Sr2ScVO6 (Fm-3m, cubic) / r2SCAN / energy of formation -3.24 eV/atom
NaPbTiRuO6 (F-43m, cubic) / r²SCAN+rVV10 / energy of formation -1.99 eV/atom
CsRbInGa2 (I4/mmm, tetragonal) / r2SCAN / energy of formation -0.23 eV/atom
UCoBN (P4/nmm, tetragonal) / r2SCAN / energy of formation -0.94 eV/atom
BaMn4GeAs2 (P4/mmm, tetragonal) / r2SCAN / energy of formation -0.67 eV/atom
GdReB2 (Pnma, orthorhombic) / r2SCAN / energy of formation -0.50 eV/atom
Co3MnS4 (Pm, monoclinic) / r2SCAN / energy of formation -0.63 eV/atom
V4Al (I4/m) / r2SCAN / energy of formation -0.21 eV/atom